Computed values

When AuLaNaAs (F4̄3m, No. 216) is calculated with GGA-PBEsol (remark: without LO-TO splitting), the highest-frequency Γ mode without LO–TO splitting is 177 cm-1.

When AgZn2GaTe4 (I-42m) is calculated with GGA-PBEsol, the effective mass of electrons is 0.06 mₑ.

We ran GGA-PBEsol on SnCdNa₂Te₄ (I4̄, No. 82) and found that its effective mass of electrons is 0.21 mₑ.

When AlIn₂PSb₂ (Cm, No. 8) is calculated with r²SCAN, the formation energy from the elements is -0.30 eV atom⁻¹.

When TiZrCl₄F₂ (I4/mmm, No. 139) is calculated with vdW-DF-C09 (remark: doubtful: it includes the strain energy of another functional's geometry), the formation energy from the elements is -2.40 eV atom⁻¹.

We ran HSE06 on B₃PAsSb (P3m1, No. 156) and found that its calculated Eg^dir is 2.267 eV.

When PbCdSTe (R3m) is calculated with GGA-PBEsol, the calculated band gap is 0.52 eV.

When Zn₂AgZr (F4̄3m, No. 216) is calculated with HISS, the compression modulus is 112 GPa.

When IrNaS₂ (P3̄m1, No. 164) is calculated with RPA@r2SCAN, the formation energy from the elements is -0.89 eV atom⁻¹.

When Au₂MgSiSSe₃ (Cm, No. 8) is calculated with r²SCAN, the mean bond length between the Au site and its 4 nearest neighbours is 2.661 Å.

We ran GGA-PBEsol on Cs2AuAs (Cmcm) (+1.5% biaxial strain in the (001) plane) (remark: doubtful) and found that its static relative permittivity is 14.1.

When RuAl5 (P-62m) is calculated with r2SCAN+rVV10, the calculated band gap is 0.00 eV.